formula & space group & method & formation energy from the elements [eV per atom] \\
\hline
ZrAuAl$_2$ & Cmcm & r2SCAN & -0.6 \\
MgAsSe$_3$ & R$\bar{3}$ & r2SCAN+rVV10 & -0.6 \\
Sr$_8$CaCu$_4$Re$_3$O$_{24}$ & Pm$\bar{3}$m & r2SCAN+U & -2.3 \\
Cs$_2$BaIn$_2$I$_6$ & C2/m & r2SCAN+rVV10 & -1.3 \\